RPBE//r²SCAN+rVV10 gives the reaction O-Mn(iPr-amd)* + NH3 → O-Mn(NH2)* + HiPr-amd (co-reactant's ligand exchange; following O-H* + Mn(iPr-amd)2 → O-Mn(iPr-amd)* + HiPr-amd; the grafted Mn is bonded to one O and one OH of the surface; iPr-amd = N,N'-diisopropylacetamidinato) on hydroxylated α-cristobalite SiO2(101) with 4.9 single silanols per nm² (periodic surface cell, 1.63 nm²) (remark: r2SCAN+rVV10 missed its lab check on barriers; a barrierless path may exist) an activation energy from the adsorbed state of 0.97 eV, an ETS − E(separated reactants) of 0.43 eV and a reverse barrier from the adsorbed products of 0.09 eV. r²SCAN molecular dynamics gives one impact of a neutral 50 eV Ar atom on initially bare Si(100), with buckled dimers (p(2×2)), after adding 10.2 Cl per nm² (incident along the normal, aimed at a point 0.1 Å from the highest atom, which is Cl, on a line that passes 0.10 Å from Cl 1.0 Å above the top and 1.68 Å from Si at the top, slab at 0 K, depths below the host's highest atom, negative above it) (remark: one trajectory, not a mean) an instantaneous slab kinetic energy (t = 61.7 fs) of 31.43 eV, an instantaneous slab kinetic energy (t = 102.9 fs) of 18.30 eV, an instantaneous slab kinetic energy (t = 144.9 fs) of 13.38 eV, an instantaneous slab kinetic energy (t = 186.9 fs) of 14.19 eV and an instantaneous slab kinetic energy (t = 480.9 fs) of 11.17 eV. PBE0-D3(BJ)//ωB97X-D3(BJ) gives the gas-phase dissociative ionization e⁻ + PH(NEt2)2 → P(NEt2)2⁺ + H + 2 e⁻ (remark: not checked against measurements) a thermochemical threshold at 0 K of 8.37 eV. binary-encounter-Bethe (BEB) theory on G0W0 levels//ωB97X-D3(BJ) gives gaseous FeO(OH) (name: hydroxooxoiron) (remark: not checked against measurements; a ground state's spin is unsure) a maximum total electron-impact ionization cross section of 7.41 Å² and a peak position of the electron-impact ionization cross section of 98 eV. TASK on r²SCAN geometries gives Zn2SnO4 (P4122) with Al on 3.12% of the Zn sites (7.7×10²⁰ cm⁻³) (periodic array of neutral dopants, site beside 6 O, at the undoped r2SCAN lattice, no spin-orbit coupling) (remark: the same calculation in HSE06 missed its lab check) a cc component of the optical mass tensor for undoped host bands rigidly filled to the same electron density of 0.421 m₀ and a m*_opt ⊥ c (undoped host, rigid bands, same n) of 0.414 m₀. DD-PBE0 predicts that O interstitial defect in amorphous InGaZnO4, cooling rate = 270 K/ps (site hosting a peroxide (O–O) dimer at q = 0, O neighbours In at 2.15, 2.21 Å and Zn at 2.36 Å, partner O neighbours Zn at 1.99, 2.12 Å) (remark: a learned potential made the glass; not checked against measurements, and a related check on crystals missed; a single hole may be bound too weakly; one site in one model; a lower form of another sort isn't counted) has a (0/−) acceptor level below the conduction band of 0.77 eV, a (−/2−) double acceptor level below the conduction band of 1.85 eV, a (0/−) acceptor level above the valence band of 2.73 eV and a (−/2−) double acceptor level above the valence band of 1.65 eV. rev-vdW-DF2 gives Ru(tmm)(CO)3 adsorbed on Al-terminated RuAl(100) precovered with 22.3 Ru per nm² (1.61 nm² cell, tmm: trimethylenemethane) (remark: an adsorbed state may be short-lived; it may split as it lands; the search may have missed a lower arrangement of the layer) an adsorbate net charge from Bader charge analysis of -1.03 e, a change in work function due to adsorption of -0.06 eV and a harmonic ν_max of the adsorbate of 3073 cm-1. DFT (PBEsol) predicts that the band of the bend of SiH bonded to three Mo (the lower in wavenumber of 2 such; one mode per cell) at the reacting site after the step SiH4 → SiH3* + H* on uncovered (110) face of molybdenum (supercell cross-section 1.1 nm²) (remark: such values missed their lab check in r2SCAN+rVV10; the product may have lower forms) has a ν̃_harm of 486 cm-1.